Calculated properties

Within r²SCAN+rVV10, NaCl-type GaN with 8.33% Be and 8.33% Hf substitution on the cation sublattice (stress-free, Ga40Be4Hf4N48 SQS supercell, one configuration) is found to have a mean Bader charge of Ga of 1.74 e, a mean Bader charge of Hf of 2.45 e, a mean Bader charge of Be of 1.73 e and a mean Bader charge of N of -1.80 e.
The Ga_Al–V_Al pair in wurtzite AlN (P63mc) (charge -1, spin 1, about C1 symmetry, nucleus: Al with 4 N at 1.86 to 1.89 Å, 1.89 Å from the atom with the most spin) was studied in HSE06 (remark: the isotropic part lacks core polarization), where its principal ²⁷Al hyperfine value (smallest in size) equals -11.4 MHz, its principal ²⁷Al hyperfine value (middle in size) equals -13.2 MHz and its principal ²⁷Al hyperfine value (largest in size) equals -13.6 MHz.
Within ωB97M-V/C-PCM//B3LYP-D4, the aqueous cleavage of the Si-O bond of Si(OH)3-OB(OH)3⁻ (a cluster model of borosilicate glass) by H3PO4 with H3O⁺ (associative mechanism, 3 additional explicit waters, preformed etchant complex at 1 mol/L) (remark: this method missed its lab check; the change with temperature is unreliable) is found to have a log10 of the Eyring rate per bond in s⁻¹ (80 °C, 1 mol/L of preassociated etchant) of 4.3 and a log10 of the Eyring rate per bond in s⁻¹ (160 °C, 1 mol/L of preassociated etchant) of 5.7.
An added Ti atom in V2N (vanadium nitride) (P-31m) (having replaced one V by kick-out, that V pushed off its site) was studied in r²SCAN, where its Bader charge of Ti equals 1.32 e, its magnetic moment of Ti equals 0 μB, its relaxation volume equals 15.6 Å³ and its shortest Ti-N distance equals 2.02 Å.